Simulation summary

| compound | space group | case | theory | remark | result |
|---|---|---|---|---|---|
| ScAl2Ga2N5 | I-4m2 | -0.5% biaxial strain in the (001) plane | MACE-MPA-0+D3(BJ) (machine-learned potential) | - | energy difference ΔE with respect to the unstrained lattice 0.356 meV per atom; average in-plane stress (tensile positive) -0.991 GPa |
| Hf4SnS3Se7 | P3m1 | -1.6% uniaxial strain along [1-100] | PET-MAD-S 1.6+D3(BJ) (machine-learned potential) | - | energy difference ΔE with respect to the unstrained lattice 2.230 meV per atom; uniaxial normal stress (compression negative) -1.841 GPa |
| ZrRuMnAl | F-43m | +1.6% uniaxial strain along [001] | PET-OMat-S (machine-learned potential) | - | energy difference ΔE with respect to the unstrained lattice 1.435 meV per atom; uniaxial normal stress (compression negative) 1.903 GPa |
| tetragonal Ca₆O₂SiSn | P4/mmm, #123 | +2.4% biaxial (110) strain at constant perpendicular cell length | PBEsol+D3 | - | energy difference ΔE with respect to the unstrained lattice 11.52 meV per atom; average in-plane stress (tensile positive) 3.509 GPa |
| laitakarite (Bi₄Se₃) | R3̄m, #166 | uniaxially strained by +1.2% along [0001] | rVV10 | - | energy difference ΔE with respect to the unstrained lattice 0.414 meV per atom; uniaxial normal stress (compression negative) 0.344 GPa |
| trigonal O₃Pr₂ | P3̄m1, #164 | -3.6% biaxial (112̄0) strain at constant perpendicular cell length | MACE-MPA-0 (machine-learned potential) | - | energy difference ΔE with respect to the unstrained lattice 37.75 meV per atom; average in-plane stress (tensile positive) -11.42 GPa |
| orthorhombic As₂NbTa | Imm2, #44 | biaxially strained by +1.2% in the (001) plane | r²SCAN | - | energy difference ΔE with respect to the unstrained lattice 4.942 meV per atom; average in-plane stress (tensile positive) 3.872 GPa |
| trigonal PbS₃Sn₂ | P3̄m1, #164 | uniaxially strained by -1.5% along [11̄00] | optPBE-vdW | - | energy difference ΔE with respect to the unstrained lattice 1.170 meV per atom; uniaxial normal stress (compression negative) -0.906 GPa |
| rhombohedral BiNiO₃ | R3c, #161 | uniaxially strained by +1% along [0001] | PET-OMAD-S (machine-learned potential) | - | energy difference ΔE with respect to the unstrained lattice 0.415 meV per atom; uniaxial normal stress (compression negative) 1.267 GPa |
| tetragonal CaGaPbPt₂ | P4/nmm, #129 | biaxially strained by -0.8% in the (001) plane | GGA-PBEsol | doubtful | energy difference ΔE with respect to the unstrained lattice 0.710 meV per atom |
| tetragonal Al₃CuMo₂ | P4/mmm, #123 | biaxially strained by -2% in the (001) plane | PET-OMAD-S (machine-learned potential) | - | energy difference ΔE with respect to the unstrained lattice 7.989 meV per atom; average in-plane stress (tensile positive) -4.182 GPa |
| C7H8S | P21 | +3.6% biaxial strain in the (010) plane | PET-OMAD-S+D3(BJ) (machine-learned potential) | doubtful: it relaxed to a cell whose proportions differ from the given one's by over 8% | energy difference ΔE with respect to the unstrained lattice 0.628 meV per atom; average in-plane stress (tensile positive) 0.253 GPa |
| ilmenite CdO₃Sn | - | [11̄00] axis strained by +2.4%, remaining dimensions unchanged | r2SCAN+D3(BJ)-ATM | - | energy difference ΔE with respect to the unstrained lattice 6.279 meV per atom; uniaxial normal stress (compression negative) 6.366 GPa |
| orthorhombic AsCu₃Te₄ | Pmn2₁, #31 | biaxially strained by -0.75% in the (001) plane | PET-OMat-S (machine-learned potential) | - | energy difference ΔE with respect to the unstrained lattice 0.769 meV per atom; average in-plane stress (tensile positive) -0.610 GPa |
| rutile SnO2 | P42/mnm | -1.5% biaxial strain in the (100) plane | rigid-ion Morse (force field) | - | energy difference ΔE with respect to the unstrained lattice 5.584 meV per atom; average in-plane stress (tensile positive) -5.058 GPa |
| PbO2 | Pnma | -1.5% biaxial strain in the (010) plane | MACE-MPA-0 (machine-learned potential) | - | energy difference ΔE with respect to the unstrained lattice 3.108 meV per atom; average in-plane stress (tensile positive) -2.378 GPa |